Calculated properties

Crystal & Symmetry & Case & Functional & Remark & Result \\
\hline
elemental silicon & - & interstitial rhenium, charge 0, spin 1/2, about D2 symmetry, nucleus: Si with 4 Si at 2.35 to 2.36 Å, 4.5 Å from the atom with the most spin, mean of 4 alike, the lower in isotropic coupling's size of 2 such & HSE06 hybrid DFT & sensitive to the k-mesh & net spin on the atom (in its Voronoi cell) 0.005 electrons; net s spin on the atom (in its PAW sphere) 0.001 electrons; net p spin on the atom (in its PAW sphere) 0.001 electrons \\
4H-SiC & P63mc & Mn on Si's site, 4H polytype, charge -1, spin 2, on the quasi-cubic site of Si, about Cs symmetry, nucleus: Si with 4 C at 1.87 to 1.90 Å, 3.05 Å from the atom with the most spin & HSE06 hybrid DFT & - & net spin on the atom (in its Voronoi cell) 0.004 electrons; net s spin on the atom (in its PAW sphere) 0.003 electrons; net p spin on the atom (in its PAW sphere) 0.003 electrons; net d spin on the atom (in its PAW sphere) -0.001 electrons \\
rutile stannic oxide & P4₂/mnm, tetragonal & fluorine on the oxygen site next to a tin vacancy defect, charge -2, spin 1/2, about C1 symmetry, nucleus: F with 2 Sn at 2.05 to 2.07 Å, part of the defect, 4.54 Å from the atom with the most spin & HSE06 hybrid DFT & - & net spin on the atom (in its Voronoi cell) 0.000 electrons \\
hafnium orthosilicate & I4₁/amd, tetragonal & germanium on the hafnium site, charge -1, spin 1/2, about C2v symmetry, nucleus: Hf with 8 O at 2.10 to 2.26 Å, 6.59 Å from the atom with the most spin, mean of 4 alike & PBEsol on HSE06 geometries & this charge is never the stable one & net spin on the atom (in its Voronoi cell) 0.002 electrons \\